DFT results

r2SCAN ΔSCF on r2SCAN+rVV10 geometries run on uncovered (110) face of tungsten, surface W atom (bonded to 10 W, and to N of the adsorbate; level with the adsorbate-free surface's top heavy atom) beside the adsorbed product of the step aniline → NHPh* + H* (aniline dissociates at a bond to H), surface coverage 0.88 nm⁻² (remark: its lab check passed, but had no case like this; the product may have lower forms) finished: binding energy of the W 4f7/2 photoemission line (zero at the Fermi level, calibrated using one measured line) = 31.38 eV, tungsten 4f7/2 core-electron binding energy shift (ΔCEBE) from the same level in the substrate = -0.01 eV, initial-state component of the W 4f7/2 binding energy shift with respect to the substrate line = 0.11 eV, ΔBE_final(W 4f7/2) vs. substrate peak = -0.12 eV